First-principles data

At the r2SCAN+D3(BJ) level, neutral lithium at an interstitial site (Li_i) in NbWV2S8 in P3m1 (36-atom cell, from the pure elements) shows a defect formation energy of -2.38 eV.
At the MACE-MPA-0 (machine-learned potential) level, a neutral missing gold atom (v_Au) in AuAl in P4/nmm (32-atom cell, Al-rich) shows a defect formation energy of 0.55 eV.
According to r2SCAN+SOC, a neutral Si vacancy in SrRh2SiGe in I4mm (25-atom cell, from the pure elements) has a defect formation energy of 3.17 eV.
According to TM, a neutral missing tantalum atom (v_Ta) (3-fold site) in Ta4IrC2 in P21/m (28-atom cell, from the pure elements) (remark: doubtful: it includes the strain energy of another functional's geometry) has a defect formation energy of 4.24 eV.
According to DFT-r2SCAN, a neutral missing palladium atom (v_Pd) in LiPd2 in Fd-3m (24-atom cell, Li-rich) (remark: doubtful) has a defect formation energy of 1.11 eV.
According to DFT (LDA), a neutral Re-on-Se antisite (site 4 of 4) in Nb2WReSe8 in Pmm2 (24-atom cell, from the pure elements) (remark: doubtful: it includes the strain energy of another functional's geometry) has a defect formation energy of 4.54 eV.
According to DFT-PBEsol, a neutral S-on-P antisite in KNa2PO3S in Cm (32-atom cell, from the pure elements) has a defect formation energy of 4.60 eV.
According to DFT-r2SCAN, a neutral Ga interstitial in In6GaN7 in Imm2 (28-atom cell, from the pure elements) has a defect formation energy of 4.38 eV.
At the DFT-r2SCAN level, neutral antisite zirconium on the gallium sublattice (Zr_Ga) in ZrFeRhGa in F-43m (32-atom cell, from the pure elements) shows a defect formation energy of 1.33 eV.
According to N12, a neutral Ni vacancy (site 1 of 4) in TaNi9Sb2 in P4/mmm (48-atom cell, from the pure elements) (remark: doubtful: it includes the strain energy of another functional's geometry) has a defect formation energy of 2.34 eV.
At the MACE-MPA-0 (machine-learned potential) level, a neutral Cu vacancy (5-fold site) in La2PdCu3Ge4 in P-4m2 (30-atom cell, from the pure elements) shows a defect formation energy of 0.68 eV.
According to DFT-HSE06, neutral antisite gallium on the platinum sublattice (Ga_Pt) in Pt3In8Ga in Pm-3m (24-atom cell, from the pure elements) (remark: doubtful: it includes the strain energy of another functional's geometry) has a defect formation energy of 2.03 eV.
According to MACE-MPA-0 (machine-learned potential), neutral hydrogen at an interstitial site (H_i) in CrCo3 in P63/mmc (24-atom cell, Co-rich) has a defect formation energy of -0.14 eV.
According to DFT-r2SCAN, a neutral missing hafnium atom (v_Hf) (site 1 of 4) in Hf4NbCN4 in R3m (30-atom cell, from the pure elements) (remark: doubtful) has a defect formation energy of 1.86 eV.
At the r2SCAN+rVV10 level, neutral antisite zirconium on the hafnium sublattice (Zr_Hf) (next to 1 C and 5 N) in HfZrCN in P4mm (48-atom cell, from the pure elements) shows a defect formation energy of -0.07 eV.
According to PET-OMat-S (machine-learned potential), a neutral missing rubidium atom (v_Rb) in Rb2TcCl6 in Fm-3m (36-atom cell, from the pure elements) has a defect formation energy of 4.02 eV.